DFT results

r2SCAN+rVV10 gives AcPt2Pb (Imma) a mass density of 13.78 g/cc, a cohesive energy of 5.59 eV atom⁻¹ and a N(E_F) of 0.517 per eV per atom.
r2SCAN+rVV10 predicts that CaSiSe3 (C2/c) has a mass density of 3.88 g/cc, an energy relative to the most stable decomposition products of 74 meV/atom and a cohesive energy of 4.19 eV atom⁻¹.